Simulation summary

HSE06 predicts that $\mathrm{Cl_{As}}$ in GaAs (neutral, Cl relaxed off-center) (remark: rough, as an atom is too loosely held to be harmonic) has a Cl–Ga bond-stretching force constant k (2 closest Ga among the neighbours of Cl and of its original site) of 1.7 eV/Å² and a Cl–Ga bond-stretching force constant (3rd to 4th closest Ga atoms among the neighbours of Cl and of its original site) of 0.7 eV/Å².